harmonic transition-state theory on rev-vdW-DF2 run on the reaction CHOH* → HCO* + H* on Ni(111) (remark: this method missed its lab check on barriers) finished: log10(k1/s⁻¹), forward step, T = 200 °C = 7.2, log10(k1/s⁻¹), forward step, T = 300 °C = 8.3, log10(k1/s⁻¹), forward step, T = 400 °C = 9.1, log10 kb (s⁻¹ per site, unit coverages) at 300 °C = 3.6
HSE06 on r2SCAN geometries run on SiC (P63mc), 4H polytype, in shear on (10-11) along [-12-10], other stresses relaxed (remark: the same calculation in r2SCAN missed its lab check) finished: theoretical shear strength estimated at the r2SCAN peak-stress strain = 39.6 GPa
optB88-vdW//r2SCAN+rVV10 run on (0001) surface of cobalt with all fcc hollow sites occupied by hydrogen atoms, reaction aniline → C6H6N* + H* (by C-H scission), 0.84 nm² cell (remark: not checked against measurements) finished: ΔE, separated reactants → adsorbed products = 1.61 eV
harmonic transition-state theory on rev-vdW-DF2 run on the reaction NH* → H* + N* on Si-terminated NiSi2(111) (remark: this method missed its lab check on barriers) finished: log10(k1/s⁻¹), forward step, T = 200 °C = 1.6, log10(k1/s⁻¹), forward step, T = 300 °C = 3.6, log10(k1/s⁻¹), forward step, T = 400 °C = 5.0, log10 kb (s⁻¹ per site, unit coverages) at 300 °C = 8.9